Simulation summary

| Compound | Symmetry | Method | States at the Fermi level per eV per atom of its element (Pd 4d) | States at the Fermi level per eV per atom of its element (Te 5s) | States at the Fermi level per eV per atom of its element (Te 5p) |
|---|---|---|---|---|---|
| Pd5Te2 | C2/m | DFT-r2SCAN | 0.39 | 0.12 | 0.54 |